First-principles data

OH-bearing a-SiO2 + 2.8 HF(ads)/nm² in a rearranged geometry, 1.45 nm² slab cell / r2SCAN+rVV10 (remark: a rebuilt layer, which a real surface needn't reach; one patch of a glass that a learned potential made) / number of broken back bonds in the cell 4
initially clean Al(110) after adsorption of 13.3 Br atoms per nm², 0.90 nm² slab cell / r2SCAN+rVV10 (remark: a rebuilt layer, which a real surface needn't reach) / number of broken back bonds in the cell 20
a rearranged form of amorphous InGaZnO4 with OH, after replacing 0.9 OH per nm² by Cl, 1.16 nm² cell / r2SCAN+rVV10 (remark: one patch of a glass that a learned potential made) / number of broken back bonds in the cell 0.0
hydroxylated β-Ga2O3(010), with 5.8 terminal OH and 5.8 bridging OH per nm², after replacing 5.8 OH per nm² by F, 1.37 nm² cell / r2SCAN+rVV10 / number of broken back bonds in the cell 0.0
m-HfO2(-111) with 2.3 terminal and 2.3 bridging OH nm⁻², after Br substitution of 1.5 OH nm⁻², 1.31 nm² slab cell / r2SCAN+rVV10 / number of broken back bonds in the cell 0.0
initially bare wurtzite ZnO(10-10) after substituting 2 Br for each of 4.5 O per nm², 1.34 nm² slab cell / r2SCAN+rVV10 (remark: a rebuilt layer, which a real surface needn't reach) / number of broken back bonds in the cell 1
initially clean Ru(0001) after adsorption of 5.3 S atoms per nm², 0.76 nm² slab cell / r2SCAN+rVV10 / number of broken back bonds in the cell 0.0
2×1-reconstructed Si0.5Ge0.5(100) surface, one H on each dimer atom, after it has adsorbed 0.8 HCl per nm², 1.23 nm² slab cell / r2SCAN+rVV10 (remark: a rebuilt layer, which a real surface needn't reach; one random arrangement of the alloy) / number of broken back bonds in the cell 1
initially bare β-Si3N4(10-10), after replacing 2 N by 3 O at 1.5 places per nm², 1.32 nm² cell / r2SCAN+rVV10 (remark: a rebuilt layer, which a real surface needn't reach) / number of broken back bonds in the cell 3
initially bare W(110), after adsorbing 10.6 H per nm², 0.85 nm² cell / r2SCAN+rVV10 / number of broken back bonds in the cell 0.0
initially clean cubic TaN(100) after adsorption of 1.3 Cl atoms per nm², 0.77 nm² slab cell / r2SCAN+rVV10 (remark: the starting surface has a lower form) / number of broken back bonds in the cell 0.0
I-covered NiAl(110) at a coverage of 8.7 I atoms/nm², starting from the clean surface, 0.92 nm² slab cell / r2SCAN+rVV10 (remark: a rebuilt layer, which a real surface needn't reach) / number of broken back bonds in the cell 6
H-covered TiN(100) at a coverage of 11.2 H atoms/nm², starting from the clean surface, 0.71 nm² slab cell / r2SCAN+rVV10 (remark: a rebuilt layer, which a real surface needn't reach) / number of broken back bonds in the cell 7
initially clean Mo(110) after adsorption of 10.7 F atoms per nm², 0.84 nm² slab cell / r2SCAN+rVV10 / number of broken back bonds in the cell 0.0
H-terminated Si(111) (one H per top Si atom) with 2.6 HF per nm² adsorbed, 1.15 nm² slab cell / r2SCAN+rVV10 (remark: a rebuilt layer, which a real surface needn't reach) / number of broken back bonds in the cell 3
initially bare Cu(111), after adsorbing 6.1 I per nm², 0.66 nm² cell / r2SCAN+rVV10 / number of broken back bonds in the cell 0.0
rearranged form of bare C54-TiSi2(001), after adsorbing 15.3 H per nm², 1.57 nm² slab cell / r2SCAN+rVV10 (remark: a rebuilt layer, which a real surface needn't reach) / number of broken back bonds in the cell 17
HBr-adsorbed anatase TiO2(101) (7.8 HBr/nm², initially bare), 1.16 nm² slab cell / r2SCAN+rVV10 (remark: a rebuilt layer, which a real surface needn't reach) / number of broken back bonds in the cell 2
F-substituted, OH-terminated amorphous Al2O3 (rearranged, 0.9 OH nm⁻² replaced), 1.11 nm² slab cell / r2SCAN+rVV10 (remark: one patch of a glass that a learned potential made) / number of broken back bonds in the cell 0.0
GaN(0001) with every outermost Ga singly capped (OH:H2O = 3:1), following OH → Cl ligand exchange at 5.7 nm⁻², 1.05 nm² slab cell / r2SCAN+rVV10 (remark: a rebuilt layer, which a real surface needn't reach; the polar slab has an unscreened field; the starting surface has a lower form) / number of broken back bonds in the cell 3
initially bare diamond(100), with symmetric dimers (2×1), after adsorbing 19.8 F per nm², 1.01 nm² cell / r2SCAN+rVV10 (remark: a rebuilt layer, which a real surface needn't reach; r2SCAN+rVV10's magnetism here may be an artefact; this coverage is unstable against its neighbours, or a lower structure was missed) / number of broken back bonds in the cell 6
initially clean m-ZrO2(-111) after O → 2 F exchange at 1.5 O sites per nm², 1.33 nm² slab cell / r2SCAN+rVV10 / number of broken back bonds in the cell 0.0
initially bare bixbyite Y2O3(111), after replacing 0.5 O per nm² by 2 Cl each, 1.94 nm² cell / r2SCAN+rVV10 / number of broken back bonds in the cell 0.0
initially bare InP(110), after adsorbing 8.2 HF per nm², 1.47 nm² cell / r2SCAN+rVV10 (remark: a rebuilt layer, which a real surface needn't reach) / number of broken back bonds in the cell 12
Ge(111), with one H on each top Ge atom, after replacing 7.2 H per nm² by I, 1.25 nm² cell / r2SCAN+rVV10 / number of broken back bonds in the cell 0.0
hydroxylated bixbyite In2O3(111), with 3.4 bridging OH per nm², after replacing 2.3 OH per nm² by F, 1.78 nm² cell / r2SCAN+rVV10 / number of broken back bonds in the cell 0.0
initially clean MgO(100) with 0.7 adsorbed HBr molecules per nm², 1.41 nm² slab cell / r2SCAN+rVV10 / number of broken back bonds in the cell 0.0
initially bare Ni(100), after adsorbing 8.3 H per nm², 0.96 nm² cell / r2SCAN+rVV10 / number of broken back bonds in the cell 0.0
initially clean Ag(111) after adsorption of 4.6 I atoms per nm², 0.86 nm² slab cell / r2SCAN+rVV10 / number of broken back bonds in the cell 0.0
Br-covered RuAl(110) at a coverage of 8.0 Br atoms/nm², starting from the clean surface, 1.00 nm² slab cell / r2SCAN+rVV10 (remark: r2SCAN+rVV10's magnetism here may be an artefact) / number of broken back bonds in the cell 0.0
monolayer MoS2, after adsorbing 1.4 F per nm², 1.40 nm² cell / r2SCAN+rVV10 / number of broken back bonds in the cell 0.0